Calculated properties

the Bethe-Salpeter equation (on r2SCAN's bands) predicts that YTeBr (Pmmn) (gap: HSE06) has an exciton singlet–triplet splitting of 25.3 meV.